Calculated properties

We ran r2SCAN on Sn substituting for P (site 2 of 2) in In3PSb2 (P3m1) (1 in 6) (remark: doubtful: the moment doesn't fit the electron count, so bands are partly filled on this k-mesh) and found that its net spin moment of the cell is 0.556 μB and its largest spin moment on one atom is 0.076 μB.

We ran PBEsol+SOC on a Ti-for-Mg substitution in magnesium orthogermanate (Mg2GeO4) (#141) (1-in-8 replacement) (remark: doubtful: the moment doesn't fit the electron count, so bands are partly filled on this k-mesh) and found that its net spin moment of the cell is 1.208 μB, its largest spin moment on one atom is 1.007 μB and its largest orbital moment on one atom, in size is 0.027 μB.

We ran r2SCAN on a neutral I interstitial in AcHgIO6 (#149) (cell size N_atoms = 27) and found that its net spin moment of the cell is 1 μB and its largest spin moment on one atom is 0.485 μB.

We ran PBE0 on Fe3H2Na3O22Se6 (#1) (two solute atoms near each other) and found that its net spin moment of the cell is 13 μB and its largest spin moment on one atom is 4.177 μB.